Simulation summary

According to DD-RSH-CAM with spin-orbit coupling, Ba2CdAs2 (Cmc21) has a calculated band gap of 1.11 eV.
According to DFT (r2SCAN), LaNi3Ge3 (P4/nmm, tetragonal) has a calculated band gap of 0.00 eV.